Simulation summary

[LDA] rock salt yttrium antimonide(001) slab (#225), thickness t = 18.6 Å: computed bandgap energy = 0.00 eV
[rVV10] C₃Nb₂Ta(101̄0) slab (#164), thickness t = 11.0 Å: computed bandgap energy = 0.00 eV